DFT results

crystal; symmetry; theory; V/N [Å³/atom]
orthorhombic ordered In0.25Ga0.75Sb; Pmm2, no. 25; DFT-PBE; 31.6